Calculated properties

| Crystal | Symmetry | Case | Method | Computed band gap [eV] |
|---|---|---|---|---|
| gallium aluminum germanide (GaAlGe) | F-43m | (110) face, 8.8 Å film | HSE06 | 0.00 |